Q: What does LAK give for TaNb2CN2 (P3m1)?
A: The volume is 11.3 Å^3/atom.

Q: What does PBEsol give for Pt3PdGe2Si2 (Pm)?
A: The volume is 15.4 Å^3/atom.